First-principles data

PBE+D3(BJ) gives orthorhombic NaBF4(001) surface (3.5 Å film) an electron affinity of 1.5 eV.
r²SCAN predicts that arsenic at the tin position in CdB4Sn (space group Pmmm, orthorhombic) (25% As) (remark: doubtful) has a density of states within about 0.4 eV of the Fermi level of 0.308 states/eV per atom.
GGA-PBE predicts that nickel at the zirconium position in cubic BaZrO3 (1 in 7) (remark: doubtful: it includes the strain energy of another functional's geometry) has a substitution energy of 9.5 eV.
GGA-PBE predicts that Pb substituting for Al (next to 8 Al and 4 Ta) in TiTaAl6 (space group P4/mmm) (1 in 24) has a lattice constant a of 3.880 Å, a lattice constant c of 8.665 Å, a mean distance from the doped site to its 12 nearest neighbours of 2.934 Å and a change in volume per atom of 2.315 %.
HSE06@PBE gives AgP2(001) surface (space group P2_1/c, monoclinic) (14.2 Å film) (remark: doubtful: the step to a band edge, which was taken from another method's bands, may not hold here) a computed smallest direct gap of 0.719 eV.
GGA-PBE gives As substituting for Pb (next to 1 C) in a sheet of Pb3Si2C3 (8.33% As) (remark: doubtful) a work function of 4.0 eV.
r²SCAN predicts that Sn3SSeTe(11-20) surface (space group P3m1, trigonal) (6.4 Å film) has an ionization potential of 4.6 eV.
rev-vdW-DF2 gives a neutral carbon self-interstitial in rhombohedral graphite (C) (space group R-3m, rhombohedral) (32-atom cell) a largest shift of a host atom of 0.770 Å.